Computed values

- La6As3P2Te in C2/m: r2SCAN+rVV10 DOS-weighted average of E − EF over occupied Te 5p states -3.58 eV
- ordered ZrFeIrGa0.5Al0.5 in P-4m2: r2SCAN mean Bader effective charge QB of Zr 1.57 e, mean Bader effective charge QB of Fe -0.18 e, mean Bader effective charge QB of Ir -2.28 e, mean Bader effective charge QB of Ga 0.11 e, mean Bader effective charge QB of Al 1.69 e
- SrAu4Al8Si in I4/mmm: r2SCAN V/N 18.8 Å³/atom
- Na2YCdF8 in Pmmm: r2SCAN net magnetic moment μ 0.08 μB per atom
- CaZnGa2 in Cmcm: r2SCAN G 29.7 GPa, E 76.2 GPa, Poisson's ratio (μ) 0.28, D_calc 5.28 g cm⁻³, bulk modulus B 58.4 GPa, elastic anisotropy (universal index) 2.0
- Ca2InGaO5 in Cmc2_1: r2SCAN + spin-orbit coupling valence-band spin splitting Δv 2 meV, conduction-band spin splitting 0.00 meV
- TaV2Se4S2 in P3m1: r2SCAN+rVV10 average volume of tantalum atoms by Bader partitioning 12.6 Å³, average volume of vanadium atoms by Bader partitioning 9.9 Å³, average volume of selenium atoms by Bader partitioning 26.5 Å³, average volume of sulfur atoms by Bader partitioning 24.6 Å³
- Lu2ThS3 in P-3m1: r2SCAN Lu–S nearest-neighbor distance 2.63 Å, Th–S nearest-neighbor distance 2.90 Å